Q: What does WC give for YPd4Cu2In (R-3m) (remark: doubtful)?
A: The density of states within about 0.2 eV of the Fermi level is 0.455 states/eV per atom.

Q: What does PBEsol give for tetragonal Al3Ru2 (I4/mmm) (uniaxially strained by -0.75% along [100]) (remark: doubtful: the average over energy may be far from the value at the Fermi level itself, and can even change the other way)?
A: The density of states within about 0.2 eV of the Fermi level is 0.272 states/eV per atom.

Task: estimate the vdW-DF-cx result for tetragonal In2PbZr5 (I4/mmm) (remark: doubtful: it includes the strain energy of another functional's geometry).
Answer: formation energy -0.3 eV per atom

Q: What does LDA give for tetragonal O5PV (P4/nmm) (starting from the P4/n structure) (remark: doubtful: it includes the strain energy of another functional's geometry)?
A: The energy relative to the P4/nmm structure is 0.02 meV/atom.

Q: What does PET-OMat-S (machine-learned potential) give for hexagonal Co5NiRh4 (P-6m2) (remark: without LO-TO splitting)?
A: The highest zone-center phonon frequency is 280 cm⁻¹.

Q: What does rev-vdW-DF2 give for rhombohedral B6CaO12Pb2 (R-3) (biaxially strained by -2.25% in the (0001) plane, cell otherwise fixed)?
A: The computed smallest direct gap is 4.194 eV.

Task: estimate the r2SCAN result for rhombohedral H4In4KRb3Sb4 (R3m) (remark: doubtful).
Answer: hole mass (harmonic mean over directions) 0.158 m_e

Q: What does LDA give for triclinic C18H10Te4 (P-1) (at 4.5 GPa)?
A: The volume is 10 Å³ per atom.

Q: What does r2SCAN+D3(BJ) give for monoclinic PtSSe (P2/m) (P2/m configuration, 58% heteroatomic pairs)?
A: The formation energy is -0.5 eV per atom.

Task: estimate the PBEsol result for stannite-type Cu2HgSnTe4 (biaxially strained by +3% in the (100) plane, cell otherwise fixed).
Answer: energy relative to the unstrained cell 16.56 meV/atom and mean in-plane stress, positive in tension 2.869 GPa

Q: What does r2SCAN give for SrLa2FeO5 (I4/mcm)?
A: The net magnetic moment is 0.4 μB per atom.

Q: What does vdW-DF give for orthorhombic LaOS (Cmce)?
A: The formation energy is -2.9 eV per atom.

Task: estimate the r2SCAN0 result for triclinic F2FeS6 (P-1) (antiferromagnetic order between adjacent (001) planes).
Answer: largest spin moment on one atom 3.707 μB

Q: What does HSE06 give for monoclinic AgCu2FrS2 (C2/m) (C2/m configuration, 33% heteroatomic pairs) (remark: doubtful: it includes the strain energy of another functional's geometry)?
A: The energy relative to the C2/m order with 67% unlike pairs is 5.127 meV/atom.

Q: What does WC give for rock salt CdTe (Fm-3m) (uniaxially strained by -0.8% along [001])?
A: The density of states within about 0.2 eV of the Fermi level is 0.488 states/eV per atom and the mean Fermi velocity is 5.636 10⁵ m/s.

Q: What does r2SCAN give for monoclinic ordered Cs0.75Rb0.25O2 (C2)?
A: The formation energy is -0.8 eV per atom.

Task: estimate the PET-OMat-S (machine-learned potential) result for orthorhombic Al2CdCo4Mn (Pmmm).
Answer: bulk modulus 157 GPa

Task: estimate the MN12-SX result for cubic F6Fr2Pt (Fm-3m).
Answer: computed band gap 5.4 eV

Task: estimate the MACE-MPA-0 (machine-learned potential) result for monoclinic CoNi8Pt4 (C2/m).
Answer: bulk modulus 219 GPa

Task: estimate the PET-MAD-S 1.6 (machine-learned potential) result for monoclinic ordered Si0.75Ge0.25C (Cm) (Cm configuration, 38% heteroatomic pairs).
Answer: volume 11 Å³ per atom

Q: What does LDA give for monoclinic GeO8Pb2Zn2 (C2/m) (in the unit cell of Zn2Sn2GeO8) (remark: doubtful)?
A: The hole mass (harmonic mean over directions) is 2.532 m_e.

Q: What does mBJ give for KLaO2 (P63/mmc) (on the lattice of KYO2)?
A: The hole mass (harmonic mean over directions) is 2.391 m_e.

Q: What does PET-OMat-S+D3(BJ) (machine-learned potential) give for tetragonal BrOSb (P4/nmm)?
A: The volume is 20 Å³ per atom.

Q: What does r2SCAN give for hexagonal Au2BiSn (P-6m2)?
A: The density is 12.20 g/cm³, the mean distance to the nearest neighbour is 2.849 Å, the lattice constant a is 4.492 Å, the lattice constant c is 5.619 Å and the shortest distance from Au to another atom is 2.749 Å.

Q: What does HSE06 give for trigonal Co9FePd2 (P3m1)?
A: The density of states within about 0.4 eV of the Fermi level is 0.325 states/eV per atom, the spin polarisation near the Fermi level is -31.65 % and the largest spin moment on one atom is 3.242 μB.

Q: What does r2SCAN give for tetragonal InNScY2 (P4/mmm)?
A: The elastic constant C33 is 183.9 GPa, the elastic constant C44 is 80.24 GPa, the Poisson's ratio (Hill average) is 0.201, the longitudinal speed of sound in a polycrystal is 5.887 km/s, the transverse speed of sound in a polycrystal is 3.601 km/s and the elastic Debye temperature is 430.4 K.

Q: What does PBEsol+DMFT give for tetragonal Ag2CoSiTe4 (I-42m) (+0.8% (001) biaxial strain)?
A: The largest lasting moment of a d shell in the paramagnet is 1.910 μB and the largest instantaneous moment of a d shell is 2.014 μB.

Q: What does PBEsol give for monoclinic Bi2O5 (C2/c)?
A: The computed band gap is 0.0 eV.

Q: What does LDA give for cubic Bi2Na (Fd-3m) (remark: doubtful: it includes the strain energy of another functional's geometry)?
A: The formation energy is -0.2 eV per atom.

Task: estimate the PBEsol+DMFT result for hexagonal CsI3Ti (P6_3/mmc) (-1% (10-10) biaxial strain).
Answer: largest lasting moment of a d shell in the paramagnet 1.732 μB and largest instantaneous moment of a d shell 2.030 μB

Q: What does MS2 give for trigonal Pb6Se5Te (P-3m1)?
A: The formation energy is -0.5 eV per atom.

Q: What does rev-vdW-DF2 give for monoclinic HfPt2Se3Te3 (Cm)?
A: The density is 8.577 g/cm³, the mean distance to the nearest neighbour is 2.615 Å, the lattice constant a is 19.28 Å, the lattice constant b is 3.860 Å, the lattice constant c is 6.183 Å and the β of the conventional cell is 90.03 °.